Calculated properties

Crystal, Space group, Functional, Calculated energy gap [eV]
orthorhombic Al3B3N4P2, Amm2, PBE+D3(BJ), 0.96
ZrMoCS, P-6m2, AM05, 0.00